r²SCAN run on AlBN2 (Pmc2_1, No. 26), ε_biax = -1.2% in the (100) plane finished: longest B bond length in the first coordination shell = 1.684 Å, out-of-plane strain ε_⊥ for the (100) orientation = 0.597 %
r²SCAN run on Zr2VB4 (Immm), +2.4% biaxial strain in the (001) plane finished: longest B bond length in the first coordination shell = 1.814 Å, out-of-plane strain ε_⊥ for the (001) orientation = -1.762 %
r²SCAN run on In2AlBAs4 (Amm2), +1.5% biaxial strain in the (001) plane finished: longest B bond length in the first coordination shell = 2.345 Å, out-of-plane strain ε_⊥ for the (001) orientation = -1.445 %
r²SCAN run on FeB2 (Pnma, No. 62), under 15 GPa pressure finished: longest B bond length in the first coordination shell = 2.177 Å, relative change in volume ΔV/V_0 = -4.127 %
r²SCAN run on AlBP2 (Pmn21) finished: longest B bond length in the first coordination shell = 2.083 Å
r²SCAN run on AlB2N3 (Cmc2_1, No. 36), under 8 GPa pressure finished: longest B bond length in the first coordination shell = 1.625 Å, relative change in volume ΔV/V_0 = -2.570 %
r²SCAN run on B3NP2 (Imm2, No. 44), -1.5% strain applied along the [010] axis finished: longest B bond length in the first coordination shell = 1.743 Å, mean transverse normal strain = 0.194 %
r²SCAN run on B5N3PAs (Imm2, No. 44), under 4 GPa pressure finished: longest B bond length in the first coordination shell = 1.927 Å, relative change in volume ΔV/V_0 = -1.530 %
r²SCAN+rVV10 run on BN (Fmm2, No. 42), ε_biax = -2% in the (010) plane finished: longest B bond length in the first coordination shell = 1.416 Å, out-of-plane strain ε_⊥ for the (010) orientation = -0.209 %
r²SCAN run on CoB (Pnma, No. 62) finished: longest B bond length in the first coordination shell = 2.127 Å